Simulation summary

* m-HfO2, defect pair of a copper interstitial defect and barium substituting for hafnium, charge +1, spin 1, about C1 symmetry, nucleus: Cu with 4 O at 1.90 to 1.93 Å and 2 Hf at 2.55 to 2.56 Å, part of the defect and with the most spin: PBEsol on HSE06 geometries (remark: not checked against measurements) quadrupole coupling eQVzz/h of ⁶³Cu -10.5 MHz